{"compound": "rhombohedral ordered CdSe₀.₅Te₀.₅", "space_group": "R3m", "method": "LAK", "calculated maximum bandgap in the neighbourhood of the Fermi energy [eV]": 0.853, "calculated energy separation between the highest filled and lowest empty states [eV]": 0.853}
{"compound": "trigonal CdHg₂SeTe₂", "space_group": "P3m1", "system": "neutral native Te interstitial (Teᵢ), 24-atom simulation cell", "method": "HSE06+D3(BJ)", "calculated maximum bandgap in the neighbourhood of the Fermi energy [eV]": 1.045, "calculated energy separation between the highest filled and lowest empty states [eV]": 1.045}
{"compound": "rhombohedral Ge₄SnSiN₈", "space_group": "R3m", "method": "HSEsol", "calculated maximum bandgap in the neighbourhood of the Fermi energy [eV]": 2.699, "calculated energy separation between the highest filled and lowest empty states [eV]": 2.699}
{"compound": "orthorhombic KNbO₃", "space_group": "Amm2", "system": "neutral K vacancy defect (VK), 30-atom simulation cell", "method": "DFT (PBE)", "calculated maximum bandgap in the neighbourhood of the Fermi energy [eV]": 2.282, "calculated energy separation between the highest filled and lowest empty states [eV]": 0.000}
{"compound": "tetragonal Zn₂TiO₄", "space_group": "P4₃22", "measured": "Zn2TiO4 (cubic inverse spinel, Fd-3m): optical gap 3.56 eV (direct Tauc plot, phase assigned within multiphase powder, diffuse reflectance Tauc plot)", "method": "r²SCAN+rVV10", "calculated maximum bandgap in the neighbourhood of the Fermi energy [eV]": 2.770, "calculated energy separation between the highest filled and lowest empty states [eV]": 2.770}
{"compound": "orthorhombic TaAsO₅", "space_group": "Pnma", "method": "DFT-LDA", "calculated maximum bandgap in the neighbourhood of the Fermi energy [eV]": 2.937, "calculated energy separation between the highest filled and lowest empty states [eV]": 2.937}
{"compound": "rhombohedral ordered Ga₁.₅Al₀.₅S₃", "space_group": "R3", "system": "Pb substituting for Ga (PbGa) (site 2 of 3), 1 out of 9", "method": "DFT (PBE)", "remark": "doubtful", "calculated maximum bandgap in the neighbourhood of the Fermi energy [eV]": 0.272}
{"compound": "rhombohedral BeZn₃S₄", "space_group": "R3m", "method": "WC", "calculated maximum bandgap in the neighbourhood of the Fermi energy [eV]": 2.446, "calculated energy separation between the highest filled and lowest empty states [eV]": 2.446}